Simulation summary

Task: estimate the DFT (r2SCAN) result for the polar orthorhombic Pca2_1 phase of ZrO2 with 12.5% of its cations replaced by Al clustered on neighbouring sites and 3.12% of its O sites vacant for charge compensation (stress-free Zr28Al4O62 supercell, lowest-barrier unconstrained polarization reversal pathway found in 32 f.u.) (remark: not checked against measurements).
Answer: switching barrier E_b 27.0 meV per formula unit

Task: estimate the HSE06 on r2SCAN+rVV10 geometries result for polar orthorhombic (Pca21) HfO2 with Nd on 6.25% of the cation sites and compensating vacancies on 1.56% of the O sites ((111) film at 0% biaxial strain, one quasi-random Hf30Nd2O63 cell, uniform polarization reversal with oxygen crossing the cation planes, through Pbcm) (remark: not checked against measurements).
Answer: switching barrier E_b 180.1 meV per formula unit

Q: What does r2SCAN+rVV10 give for wurtzite GaN with Mg on 16.7% of the cation sites and Si on 16.7% of the cation sites ((0001) film at +2% biaxial strain, one quasi-random Ga32Mg8Si8N48 cell, lowest unconstrained path found for polarization reversal in 48 formula units) (remark: not checked against measurements)?
A: The switching barrier E_b is 94.7 meV per formula unit.

Task: estimate the r2SCAN+rVV10 result for Hf0.25Zr0.75O2 (polar orthorhombic Pca2₁) doped with Al on 6.25% of the cation sublattice and charge-balanced by vacancies on 1.56% of O sites (zero stress, one Zr23Hf7Al2O63 SQS supercell, best unconstrained minimum-energy path found for switching 32 f.u.) (remark: not checked against measurements).
Answer: switching barrier E_b 27.6 meV per formula unit

Q: What does DFT (LDA) give for Pca2₁ ZrO2 with an uncompensated oxygen-vacancy concentration of 1.56% of the O sublattice ((111) film, 0% biaxial, Zr32O63 cell, coherent reversal (tetragonal pathway)) (remark: not checked against measurements)?
A: The switching barrier E_b is 39.4 meV per formula unit, the energy difference between the reversed and initial states at fixed dopant positions is 0.2 meV per formula unit and the P_sp (half the switching charge along c) is 57.6 μC/cm2.

Task: estimate the DFT (LDA) result for HfO2 (polar orthorhombic Pca2₁) doped with La on 6.25% of the cation sublattice and charge-balanced by vacancies on 1.56% of O sites (film orientation (111), biaxial strain -3%, one Hf30La2O63 SQS, switching path: uniform, via Pbcm, oxygen through the cation planes) (remark: not checked against measurements).
Answer: switching barrier E_b 123.4 meV per formula unit, energy difference between the reversed and initial states at fixed dopant positions 14.3 meV per formula unit and P_sp (half the switching charge along c) 63.5 μC/cm2

Task: estimate the r2SCAN+rVV10 result for polar orthorhombic HfO2 (space group Pca2_1) with 6.25% of the cations replaced by La and 6.25% by Nb (Hf28La2Nb2O64 SQS (one configuration), (001) film strained biaxially by 0%, collective polarization reversal with role reversal of polar and spacer layers) (remark: not checked against measurements).
Answer: switching barrier E_b 54.5 meV per formula unit, energy difference between the reversed and initial states at fixed dopant positions -3.2 meV per formula unit and P_sp (half the switching charge along c) 52.1 μC/cm2

Q: What does DFT (LDA) give for Ce-substituted Pca2₁ ZrO2, 12.5% of cation sites (Zr28Ce4O64 SQS (one configuration), (111) film strained biaxially by +2%, collective polarization reversal with role reversal of polar and spacer layers) (remark: not checked against measurements)?
A: The switching barrier E_b is 13.1 meV per formula unit, the energy difference between the reversed and initial states at fixed dopant positions is 5.4 meV per formula unit and the P_sp (half the switching charge along c) is 44.4 μC/cm2.

Q: What does r2SCAN+rVV10 give for polar orthorhombic (Pca21) Hf0.5Zr0.5O2 with Ga on 12.5% of the cation sites and compensating vacancies on 3.12% of the O sites ((001) film at +2% biaxial strain, one quasi-random Hf14Zr14Ga4O62 cell, uniform polarization reversal with oxygen crossing the cation planes, through Pbcm) (remark: not checked against measurements; the polar phase is strongly distorted; includes an atom's hop to another site)?
A: The switching barrier E_b is 172.5 meV per formula unit, the energy difference between the reversed and initial states at fixed dopant positions is 16.5 meV per formula unit and the P_sp (half the switching charge along c) is 79.2 μC/cm2.

Task: estimate the DFT (LDA) result for polar orthorhombic HfO2 whose cation sites are 3.12% Al and 3.12% Y, with 1.56% of the O sites vacant to compensate (zero external stress, single Hf30AlYO63 SQS cell, concerted ferroelectric switching via tetragonal geometry) (remark: not checked against measurements; the tetragonal structure is distorted).
Answer: switching barrier E_b 58.6 meV per formula unit, energy difference between the reversed and initial states at fixed dopant positions 6.7 meV per formula unit and P_sp (half the switching charge along c) 50.9 μC/cm2

Task: estimate the DFT-PBEsol result for Hf0.5Zr0.5O2 (polar orthorhombic Pca2₁) doped with Er on 6.25% of the cation sublattice and charge-balanced by vacancies on 1.56% of O sites (film orientation (001), biaxial strain -2%, one Hf15Zr15Er2O63 SQS, switching path: uniform, via Pbcm, oxygen through the cation planes) (remark: not checked against measurements).
Answer: switching barrier E_b 133.0 meV per formula unit, energy difference between the reversed and initial states at fixed dopant positions 2.4 meV per formula unit and P_sp (half the switching charge along c) 65.9 μC/cm2

Q: What does DFT-PBEsol give for wz-AlN:Ca,Ge with 25% Ca and 25% Ge as percentages of all cation sites (zero stress, one Al24Ca12Ge12N48 SQS supercell, best unconstrained minimum-energy path found for switching 48 f.u.) (remark: not checked against measurements)?
A: The switching barrier E_b is 38.9 meV per formula unit.

Q: What does HSE06 on r2SCAN+rVV10 geometries give for polar orthorhombic (Pca21) Hf0.5Zr0.5O2 with Sr on 3.12% of the cation sites and Ta on 6.25% of the cation sites (stress-free, one quasi-random Zr15Hf14Ta2SrO64 cell, uniform polarization reversal with the polar and spacer layers swapping roles) (remark: not checked against measurements)?
A: The switching barrier E_b is 50.8 meV per formula unit.

Task: estimate the DFT-PBEsol result for HfO2 (polar orthorhombic Pca2₁) doped with Gd on 6.25% of the cation sublattice and charge-balanced by vacancies on 1.56% of O sites (Hf30Gd2O63 SQS (one configuration), (111) film strained biaxially by -2%, collective polarization reversal with role reversal of polar and spacer layers) (remark: not checked against measurements).
Answer: switching barrier E_b 56.1 meV per formula unit, energy difference between the reversed and initial states at fixed dopant positions 19.7 meV per formula unit and P_sp (half the switching charge along c) 53.3 μC/cm2

Q: What does DFT-PBEsol give for Hf0.25Zr0.75O2 (polar orthorhombic Pca2₁) doped with Y on 6.25% of the cation sublattice and charge-balanced by vacancies on 1.56% of O sites (zero stress, one Zr23Hf7Y2O63 SQS supercell, best unconstrained minimum-energy path found for switching 32 f.u.) (remark: not checked against measurements)?
A: The switching barrier E_b is 30.3 meV per formula unit.

Q: What does r2SCAN+rVV10 give for wurtzite GaN with Mg on 8.33% of the cation sites and Si on 8.33% of the cation sites ((0001) film at 0% biaxial strain, one quasi-random Ga40Mg4Si4N48 cell, lowest unconstrained path found for polarization reversal in 48 formula units) (remark: not checked against measurements)?
A: The switching barrier E_b is 107.5 meV per formula unit.

Q: What does HSE06 on r2SCAN+rVV10 geometries give for polar orthorhombic (Pca21) ZrO2 with Ge on 3.12% of the cation sites and Ti on 3.12% of the cation sites (stress-free, one quasi-random Zr30GeTiO64 cell, lowest unconstrained path found for polarization reversal in 32 formula units) (remark: not checked against measurements)?
A: The switching barrier E_b is 9.5 meV per formula unit.

Q: What does r2SCAN+rVV10 give for wz-GaN:Sr,Hf with 8.33% Sr and 8.33% Hf as percentages of all cation sites (zero external stress, single Ga40Sr4Hf4N48 SQS cell, concerted ferroelectric switching via layered hexagonal geometry) (remark: not checked against measurements)?
A: The switching barrier E_b is 384.1 meV per formula unit, the energy difference between the reversed and initial states at fixed dopant positions is 20.5 meV per formula unit and the P_sp (half the switching charge along c) is 123.3 μC/cm2.

Task: estimate the DFT (r2SCAN) result for o-ZrO2 (Pca2_1) anion-codoped with N (3.12% of the anion sites) and F (3.12% of the anion sites) (no applied stress, Zr32O60N2F2 supercell, polarization reversed uniformly by way of the tetragonal phase) (remark: not checked against measurements).
Answer: switching barrier E_b 45.5 meV per formula unit, energy difference between the reversed and initial states at fixed dopant positions 4.6 meV per formula unit and P_sp (half the switching charge along c) 48.7 μC/cm2

Task: estimate the HSE06 on r2SCAN+rVV10 geometries result for HfO2 (polar orthorhombic Pca2₁) doped with Y on 6.25% of the cation sublattice and charge-balanced by vacancies on 1.56% of O sites ((111) layer under equibiaxial strain of +3%, one Hf30Y2O63 special quasi-random cell, domain-wall-free polarization reversal through the tetragonal phase) (remark: not checked against measurements; the tetragonal structure is no minimum here, so the path may pass by others).
Answer: switching barrier E_b 33.9 meV per formula unit

Task: estimate the DFT (LDA) result for wz-AlN:Zn,Zr with 8.33% Zn and 8.33% Zr as percentages of all cation sites ((0001) film, -3% biaxial strain, Al40Zn4Zr4N48 SQS cell, homogeneous polarization switching via the h-BN-like structure) (remark: not checked against measurements).
Answer: switching barrier E_b 566.1 meV per formula unit, energy difference between the reversed and initial states at fixed dopant positions 4.9 meV per formula unit and P_sp (half the switching charge along c) 143.2 μC/cm2

Q: What does r2SCAN+rVV10 give for wurtzite ZnO containing 16.7 at.% manganese relative to total cations (zero stress, one Zn40Mn8O48 SQS supercell, best unconstrained minimum-energy path found for switching 48 f.u.) (remark: not checked against measurements; a structure has almost no gap, so the k-mesh may be too coarse; an electronic state is unsure)?
A: The switching barrier E_b is 63.7 meV per formula unit.

Task: estimate the HSE06 on r2SCAN+rVV10 geometries result for V- and N-doped o-ZrO2 (Pca2₁), V on 6.25% of cation sites and N on 3.12% of anion sites (zero external stress, single Zr30V2O62N2 SQS cell, concerted ferroelectric switching via tetragonal geometry) (remark: not checked against measurements).
Answer: switching barrier E_b 50.2 meV per formula unit

Task: estimate the r2SCAN+rVV10 result for wz-AlN:Ca,Si with 16.7% Ca and 16.7% Si as percentages of all cation sites ((0001) layer, 0% biaxial strain, one quasi-random Al32Ca8Si8N48 structure, lowest polarization-inversion path found with no constraint on the path, 48 formula units) (remark: not checked against measurements).
Answer: switching barrier E_b 64.9 meV per formula unit

Q: What does HSE06 on r2SCAN+rVV10 geometries give for Hf0.5Zr0.5O2 (polar orthorhombic Pca2₁) doped with Sr on 6.25% of the cation sublattice and charge-balanced by vacancies on 3.12% of O sites (Hf15Zr15Sr2O62 SQS (one configuration), (111) film strained biaxially by -2%, collective polarization reversal with role reversal of polar and spacer layers) (remark: not checked against measurements)?
A: The switching barrier E_b is 66.9 meV per formula unit.

Q: What does HSE06 on r2SCAN+rVV10 geometries give for Hf0.75Zr0.25O2 (polar orthorhombic Pca2₁) doped with Gd on 6.25% of the cation sublattice and charge-balanced by vacancies on 1.56% of O sites (at zero stress, one Hf23Zr7Gd2O63 SQS realization, spatially uniform switching, roles of polar and spacer layers exchanged) (remark: not checked against measurements)?
A: The switching barrier E_b is 54.7 meV per formula unit.

Q: What does HSE06 on r2SCAN+rVV10 geometries give for polar orthorhombic HfO2 (space group Pca2_1) with 3.12% of the cations replaced by Si and 3.12% by Sn (zero stress, one Hf30SiSnO64 SQS supercell, best unconstrained minimum-energy path found for switching 32 f.u.) (remark: not checked against measurements)?
A: The switching barrier E_b is 30.6 meV per formula unit.

Q: What does DFT (LDA) give for Al- and H-doped o-ZrO2 (Pca2₁), Al on 6.25% of cation sites and H on 3.12% of anion sites (zero stress, one Zr30Al2O62H2 SQS supercell, best unconstrained minimum-energy path found for switching 32 f.u.) (remark: not checked against measurements)?
A: The switching barrier E_b is 36.0 meV per formula unit.

Task: estimate the r2SCAN+rVV10 result for polar orthorhombic (Pca21) Hf0.5Zr0.5O2 with Pr on 6.25% of the cation sites and compensating vacancies on 1.56% of the O sites (stress-free, one quasi-random Hf15Zr15Pr2O63 cell, lowest unconstrained path found for polarization reversal in 32 formula units) (remark: not checked against measurements).
Answer: switching barrier E_b 41.3 meV per formula unit

Task: estimate the DFT (r2SCAN) result for wurtzite GaN with Ca on 16.7% of the cation sites and Si on 16.7% of the cation sites ((0001) film at -2% biaxial strain, one quasi-random Ga32Ca8Si8N48 cell, uniform polarization reversal through the layered hexagonal structure) (remark: not checked against measurements).
Answer: switching barrier E_b 524.4 meV per formula unit, energy difference between the reversed and initial states at fixed dopant positions -5.0 meV per formula unit and P_sp (half the switching charge along c) 134.9 μC/cm2

Q: What does HSE06 on r2SCAN+rVV10 geometries give for Hf-substituted wurtzite ZnO (cation-site fraction 4.17%) with compensating cation vacancies (cation-site fraction 4.17%) (zero external stress, single Zn44Hf2O48 SQS cell, concerted ferroelectric switching via layered hexagonal geometry) (remark: not checked against measurements)?
A: The switching barrier E_b is 87.3 meV per formula unit.

Q: What does DFT (LDA) give for Hf0.5Zr0.5O2 (polar orthorhombic Pca2₁) doped with Eu on 6.25% of the cation sublattice and charge-balanced by vacancies on 1.56% of O sites (zero external stress, single Hf15Zr15Eu2O63 SQS cell, concerted ferroelectric switching via tetragonal geometry) (remark: not checked against measurements; the tetragonal structure is distorted)?
A: The switching barrier E_b is 42.2 meV per formula unit, the energy difference between the reversed and initial states at fixed dopant positions is 21.5 meV per formula unit and the P_sp (half the switching charge along c) is 50.9 μC/cm2.